{"compound": "KGaBr3", "space_group": "C2/m", "system": "in the RbGaBr3 lattice", "method": "DD-r2SCANH", "calculated smallest direct gap [eV]": 5.836}